DFT results

r2SCAN predicts that AgBa₂HfLiO₈Sc₂Sr₂Te₂ in I4̄m2, tetragonal has a shear modulus G of 57 GPa and an elastic modulus (E) of 141 GPa. r2SCAN gives MgIn4Sn2Te5I4 in P3m1 a shear modulus G of 8 GPa and an elastic modulus (E) of 21 GPa.